First-principles data

According to r2SCAN-D4//ωB97X-D3(BJ), the gas-phase dissociative electron attachment e⁻ + SiCl3(NH2) → SiCl3⁻ + NH2 (remark: not checked against measurements) has a thermochemical threshold energy at 0 K of 1.67 eV.
At the optB86b-vdW on r2SCAN geometries level, Ni diffusing by the vacancy mechanism in TaC (tantalum monocarbide) [Fm3̄m, no. 225] (C-site substitutional–vacancy pair, vacancy also on the C site) (remark: not checked against measurements; activation energies built on it missed their lab check) shows a migration barrier (in all three dimensions) of 2.76 eV and a top of the highest hop in which the guest moves (above the lowest guest-vacancy pair) of 2.30 eV.
At the r2SCAN-D4/SMD//B3LYP-D4 with no outer waters level, [Al(H₂O)₆]³⁺ + C₂H₆O₂ ⇌ [Al(C₂H₆O₂)(H₂O)₅]³⁺ + H₂O in water (ligand, in any protonation state: ethylene glycol) (remark: the same calculation in ωB97M-V/SMD missed its lab check; the method's mean absolute error on like measurements is 8.8 log units) shows a log10 of the binding constant at 25 °C of 1.2.
At the HISS level, oxygen vacancy (V_O) close to the interface between amorphous HfO₂ and amorphous InGaZn₄O₇ (z = 5.5 Å into a-InGaZn₄O₇ (z = 0 at interface 1), bonding neighbors: 1 In, 3 Zn) (remark: one site in one model; a metastable level in HSE06; the glass itself may hold the carrier; not converged with the cell's size; the same calculation in HSE06 missed its lab check) shows a transition level above valence band of amorphous InGaZn4O7 (+1/0) of 2.84 eV.
According to B2GP-PLYP-D3(BJ)//ωB97X-D3(BJ), gaseous ZrMeCl (name: chloro(methyl)zirconium) (remark: not checked against measurements; a ground state's spin is unsure; spin-contaminated) has a vertical electron affinity of 0.82 eV and an adiabatic electron affinity of 1.00 eV.
According to r2SCAN-D4//ωB97X-D3(BJ), the gas-phase ligand-exchange reaction SiF₄ + BH₃ → SiHF₃ + BH₂F (remark: not checked against measurements) has an activation enthalpy at 298 K (from separated reactants, singlet path) of 45.9 kJ/mol.
At the r2SCAN+rVV10 level, polar orthorhombic (Pca21) Hf₀.₅Zr₀.₅O₂ with C on 6.25% of the cation sites (σ = 0, Hf₁₅Zr₁₅C₂O₆₄ SQS (one configuration), monodomain, direction 1 = longest axis, direction 3 = +P defined from the fluorite structure) (remark: not checked against measurements) shows a piezoelectric constant e33 of -0.78 C/m², a piezoelectric constant e31 of -1.24 C/m², a piezoelectric constant e32 of -1.17 C/m², a piezoelectric constant e15 of -0.19 C/m² and a piezoelectric constant e24 of 0.51 C/m².
At the LDA on r2SCAN+rVV10 geometries level, a free-standing (011) film of 8 cation layers cut from polar orthorhombic (Pca21) HfO2 (polar axis c, with 4 H2O taken up on each face per 37 Å² cell) (remark: not checked against measurements) shows an energy of the crystal that it was cut from relative to the bulk monoclinic (P21/c) phase of 48.6 meV per cation.
At the HSE06 on r2SCAN geometries level, a Zn atom (bonded to 4 O; 3.60 Å from the defect) at an O vacancy (charge +2; the missing O was bonded to 1 In and 3 Zn; nearest metals Zn at 1.7 Å, In at 2.0 Å, Zn at 2.6 Å, Zn at 3.1 Å and Zn at 3.2 Å) in amorphous In-Zn mixed oxide with a molar In-to-Zn ratio of 1:3 (remark: such values missed their lab check; a learned potential made the glass) shows a quadrupole coupling C_Q of ⁶⁷Zn of 30.0 MHz.
At the PBE0-D3(BJ) level, gaseous [AlEt3]2 shows a shortest Al-C distance (centre to ligand) of 1.967 Å, a longest Al-C distance (centre to ligand) of 2.164 Å, an intrinsic atomic orbital charge on the central Al of 1.01 e, a Bader charge on the central Al of 2.32 e and a distance between the two central atoms of 2.538 Å.
According to PBEsol ΔSCF on HSE06 geometries, a Si atom (bonded to 2 O at 1.61 to 1.66 Å, 1 N at 1.74 Å and 1 Si at 2.36 Å; 1.1 Å into the amorphous SiO2 from the interface) in a stack of nitrided SiO₂/Si(001) (remark: atoms' shifts narrowly missed their lab check; one small model of the interface; the frozen core made Si's shifts 12% too large in test molecules; includes this model's interface dipole) has a core-level Si 2p binding-energy shift (relative to the mean line inside the Si) of 2.28 eV, an initial-state part of the Si 2p shift (relative to the mean line inside the Si) of 1.11 eV and a final-state (screening) part of the Si 2p shift (relative to the mean line inside the Si) of 1.17 eV.
According to DFT-HSE06, polar orthorhombic (Pca21) ZrO₂ with Ce on 18.8% of the cation sites (fully relaxed, single Zr₂₆Ce₆O₆₄ SQS) (remark: not checked against measurements) has a calculated band gap (counting any defect levels) of 3.9 eV.
According to HSE06 (relaxed in HSE06), H interstitial in low-density amorphous InGaZnO₄ (5.53 g/cm³) (E_F − E_CBM = 0, Δμ = 0 with respect to ½H₂) (remark: a learned potential made the glass; not checked against measurements) has a standard deviation over samples of the formation energy at the most stable site (charge +1) of 0.13 eV and a standard deviation over samples of the formation energy at the most stable site (charge -1, counting only the hydride at -1) of 0.25 eV.
According to rev-vdW-DF2, Al adsorbed on free-standing single-layer 2H-MoSe₂ (remark: depends on the cell's size; not checked against measurements) has a formation energy when neutral (from fcc Al) of 1.96 eV.
According to rev-vdW-DF2, Ru(cyclo[CCHCHCHCHCH])(chd) adsorbed on Ru(0001) precovered with 2.5 CN per nm² (1.59 nm² cell, chd: 1,3-cyclohexadiene) (remark: this method missed its lab check on clean surfaces) has a formation energy (against Ru(s), CH4(g) and H2(g)) of 9.43 eV and a change in adsorption energy from the clean surface (positive if weaker) of -0.72 eV.
According to DFT-HSE06, In on Si's site in free-standing monolayer MoSi2N4 (remark: such values missed their lab check) has a transition level above valence band (0/-1) of 0.48 eV, a transition level below conduction band (0/-1) of 1.80 eV and a transition level relative to the vacuum level (0/-1) of -5.31 eV.
According to r2SCAN with HSE06 band edges, an Alᵢ center in FeSi-type ruthenium monosilicide [P2₁3, no. 198] (remark: a lower state may be missing; a further charge may be stable; this method missed its lab check) has a highest stable charge of 3 e and a lowest stable charge of 1 e.
At the DFT-PBEsol level, interstitial H in 3C-SiC [F-43m] (charge -1) shows an on-site force constant of H (in any direction) of 6.6 eV/Å².
At the DFT-r2SCAN level, an O atom (neighbours In at 2.16 Å (which has 5 O), In at 2.20 Å (5 O), In at 2.22 Å (5 O), In at 2.28 Å (6 O); 2.6 Å from the defect) at an O vacancy (charge +2; the missing O was bonded to 3 In; nearest metals In at 2.2 Å, In at 2.6 Å, In at 2.7 Å, In at 3.4 Å and In at 3.7 Å) in glassy In₂O₃ (remark: such values missed their lab check; a learned potential made the glass; includes a lasting rearrangement of the glass; the sign means little, as η is near 1) shows a quadrupole coupling C_Q of ¹⁷O of 2.52 MHz and a field-gradient asymmetry η of 0.94.
According to r2SCAN + T-matrix and Boltzmann transport, a Re_Si center in Si (elemental silicon) (q = -1, n_def = 1 × 10²⁰ cm⁻³, no scattering by free carriers) (remark: this method missed its lab check on dopants that give free carriers) has a mean phonon-defect scattering rate from the force-constant change alone (1 THz) of 0.027 ns⁻¹, a mean phonon-defect scattering rate from the force-constant change alone (1.5 THz) of 0.14 ns⁻¹, a mean phonon-defect scattering rate from the force-constant change alone (2 THz) of 0.50 ns⁻¹, a mean phonon-defect scattering rate from the force-constant change alone (3 THz) of 5.4 ns⁻¹, a mean phonon-defect scattering rate from the force-constant change alone (4 THz) of 51 ns⁻¹ and a mean phonon-defect scattering rate from the force-constant change alone (6 THz) of 41 ns⁻¹.
According to DFT-HSE06, Si on Y's site in cubic Y2O3 [Ia-3] (in its lowest form at each charge) (remark: not checked against measurements) has a change in formation energy at a hydrostatic volume change of -1.5% (charge -1, Fermi level at the valence band top) of -9 meV, a change in formation energy at a hydrostatic volume change of +1.5% (charge -1, Fermi level at the valence band top) of -1 meV, a change in formation energy at -2% biaxial strain in the (001) plane in the most favourable orientation (charge -1, Fermi level at the valence band top) of -101 meV, a change in formation energy at +2% biaxial strain in the (001) plane in the most favourable orientation (charge -1, Fermi level at the valence band top) of -110 meV, a change in formation energy at -1% strain under uniaxial stress along [110] in the most favourable orientation (charge -1, Fermi level at the valence band top) of -93 meV and a change in formation energy at +1% strain under uniaxial stress along [110] in the most favourable orientation (charge -1, Fermi level at the valence band top) of -80 meV.
According to DFT-PBEsol, wurtzite-structure ZnO with 4.17% of its cation sites occupied by Sr (zero stress, single Zn₄₆Sr₂O₄₈ SQS, monodomain state) (remark: not checked against measurements) has a piezoelectric constant e33 of 1.27 C/m², a piezoelectric constant e31 of -0.62 C/m², a piezoelectric constant e15 of -0.49 C/m² and a piezoelectric constant e31,f of a clamped film of -1.30 C/m².
At the r2SCAN-D4//ωB97X-D3(BJ) level, the gas-phase dissociative ionization e⁻ + FeCpCl(CO) → FeCp(CO)⁺ + Cl + 2 e⁻ (remark: not checked against measurements; a ground state's spin is unsure) shows a thermochemical threshold energy at 0 K of 10.89 eV.
According to harmonic transition-state theory on RPBE//rev-vdW-DF2, the reaction Cu(dmap)* + H* → Cu* + Hdmap* on Cu(111) (Hdmap: 1-dimethylamino-2-propanol, dmap: 1-dimethylamino-2-propoxide) (remark: the saddle is only one stage's, and another may be higher; DFT didn't follow the whole path) has a log10 of the forward rate constant in s⁻¹ (200 °C, per site at unit coverages) of 8.2, a log10 of the forward rate constant in s⁻¹ (300 °C, per site at unit coverages) of 9.2, a log10 of the forward rate constant in s⁻¹ (400 °C, per site at unit coverages) of 9.9 and a log10 of the backward rate constant in s⁻¹ (300 °C, per site at unit coverages) of 12.4.
At the r2SCAN+rVV10 level, Zn-doped tetragonal (P42/nmc) Hf₀.₅Zr₀.₅O₂ with Zn on 6.25% of cation sites and compensating vacancies on 3.12% of O sites (fully relaxed, single Hf₁₅Zr₁₅Zn₂O₆₂ SQS) (remark: not checked against measurements) shows a shortest edge of the pseudocubic cell of 5.064 Å, a middle edge of the pseudocubic cell of 5.071 Å and a longest edge of the pseudocubic cell of 5.158 Å.
According to r2SCAN-D4//ωB97X-D3(BJ), gaseous AlMe2(CH2SiMe3) (name: dimethyl(trimethylsilylmethyl)aluminium) has an adiabatic ionization energy of 7.91 eV.
At the PBE0-D3(BJ) level, the gas-phase reaction Zn(OMe)2 + NH3 → Zn(NH2)(OMe) + MeOH (remark: not checked against measurements) shows a reaction enthalpy at 298 K of 8.6 kJ/mol and a reaction entropy at 298 K and 1 bar of 15 J/(mol K).
According to PBE0-D3(BJ), the gas-phase reaction Ir(thd)(C2H4)2 + NH3 → Ir(NH2)(C2H4)2 + Hthd (thd: 2,2,6,6-tetramethyl-3,5-heptanedionato) (remark: not checked against measurements) has a reaction enthalpy at 298 K of 158.1 kJ/mol and a reaction entropy at 298 K and 1 bar of 63 J/(mol K).
According to DFT-r2SCAN, ZnO (P63mc) with Zr on 2.78% of the Zn sites (1.2×10²¹ cm⁻³) (periodic array of neutral dopants, at the undoped r2SCAN lattice, no spin-orbit coupling) (remark: the same calculation in HSE06 missed its lab check) has an optical effective mass along c (undoped host with as many electrons in rigid bands) of 0.551 m_e and an optical effective mass perpendicular to c (undoped host with as many electrons in rigid bands) of 0.573 m_e.
According to ωB97M-V//ωB97X-D3(BJ), gaseous ReOCl2 (name: dichlorooxorhenium) has a change in the anion's energy on relaxing from the neutral's geometry of -0.12 eV.
At the rev-vdW-DF2//r2SCAN+rVV10 level, the reaction C2H7ClNSi* + H* → C2H8ClNSi at a full inhibitor layer of dichlorodimethylsilane (bound by SiMe2Cl2 + H* → SiC2H6Cl* + HCl; 2.6 per nm²) on amorphous Si3N4 with 4.3 NH2 and 4.3 NH per nm² (1.16 nm² cell) (remark: r2SCAN+rVV10 missed its lab check on layers' densities and losses; its edge-sharing tetrahedra may be unusually reactive; one patch of a glass that a learned potential made; the products lie above the transition state; the slab has a lower form) shows an activation barrier of 2.25 eV.
At the r2SCAN+rVV10 level, wurtzite-structure AlN with 8.33% of its cation sites occupied by In ((0001) film, ε_xx = ε_yy = +1%, single SQS cell (Al₄₄In₄N₄₈)) (remark: not checked against measurements) shows a static permittivity perpendicular to c (at fixed strain) of 8.26 and a static permittivity along c (at fixed strain) of 9.66.